Q: What does r²SCAN on HSE06 geometries give for the Ca_Si defect in 4H-SiC (space group P63mc) (4H polytype, charge -1, spin 1/2, on the quasi-cubic site of Si, about Cs symmetry, nucleus: Si with 4 C at 1.85 to 1.89 Å, 4.44 Å from the atom with the most spin, mean of 2 alike)?
A: The net spin within the atom's Voronoi cell is 0.010 electrons.